Computed values

Formula  Symmetry  Case  Functional  Result  experiment
orthorhombic LaPt$_2$GeSn  Pmm2, orthorhombic  -  DFT-PBEsol  volumetric mass density 11.58 g/cm3; average nearest-neighbor distance ⟨d$_{NN}$⟩ 2.704 angstrom; length of lattice vector a 4.459 angstrom; unit-cell edge length b 4.467 angstrom; cell length c 10.37 angstrom; first-shell ⟨d⟩ at the Sn site 2.628 angstrom  -
perovskite cesium calcium fluoride  -  -  DFT-PBEsol  volumetric mass density 4.209 g/cm3; average nearest-neighbor distance ⟨d$_{NN}$⟩ 2.433 angstrom; length of lattice vector a 4.493 angstrom; Ca-site bond length averaged over the 6 nearest neighbours 2.247 angstrom  a = 4.522 Å (perovskite)
cubic cesium lead bromide  Pm$\bar{3}$m, cubic  +2% uniaxial strain along [110]  DFT-PBEsol  volumetric mass density 4.712 g/cm3; average nearest-neighbor distance ⟨d$_{NN}$⟩ 3.174 angstrom; shortest Br–neighbor distance in the first coordination shell 2.939 angstrom; longest Br bond length in the first coordination shell 2.949 angstrom; average transverse strain -0.776 %  unstrained CsPbBr3 (orthorhombic, Pnma): density 4.87 g/cm³ (300 K)
hexagonal MoSn$_2$  P6$_2$22, hexagonal  -  DFT-PBEsol  volumetric mass density 9.669 g/cm3; average nearest-neighbor distance ⟨d$_{NN}$⟩ 2.878 angstrom; length of lattice vector a 5.177 angstrom; cell length c 7.402 angstrom; Sn-site bond length averaged over the 10 nearest neighbours 2.948 angstrom  -
orthorhombic lithium gallium selenide  Ibam, orthorhombic  -  DFT-PBE  volumetric mass density 3.701 g/cm3; average nearest-neighbor distance ⟨d$_{NN}$⟩ 2.514 angstrom; length of lattice vector a 6.135 angstrom; unit-cell edge length b 11.14 angstrom; cell length c 6.160 angstrom; first-shell ⟨d⟩ at the Li site 3.024 angstrom  LiGaSe2 (Pna21): density 4.24 g/cm³ (single crystal, calculated from X-ray cell)
cubic germanium disulfide  Pa$\bar{3}$, cubic  -  DFT-PBE  volumetric mass density 4.106 g/cm3; average nearest-neighbor distance ⟨d$_{NN}$⟩ 2.475 angstrom; length of lattice vector a 6.048 angstrom; Ge-site bond length averaged over the 6 nearest neighbours 2.475 angstrom  GeS2 (orthorhombic, Fdd2): density 2.94 g/cm³ (single crystal)
tetragonal CuScF$_2$Br$_2$  P4mm, tetragonal  -  PBE+D3(BJ)  volumetric mass density 4.583 g/cm3; average nearest-neighbor distance ⟨d$_{NN}$⟩ 2.294 angstrom; length of lattice vector a 3.644 angstrom; cell length c 8.358 angstrom; first-shell ⟨d⟩ at the Br site 2.597 angstrom  -
cubic zirconium nitride  -  -  DFT-PBEsol  volumetric mass density 7.399 g/cm3; average nearest-neighbor distance ⟨d$_{NN}$⟩ 2.277 angstrom; length of lattice vector a 4.554 angstrom; Zr-site bond length averaged over the 6 nearest neighbours 2.277 angstrom  density 7.349 g/cm³ (NaCl type, X-ray density), a = 4.61 Å (rock salt)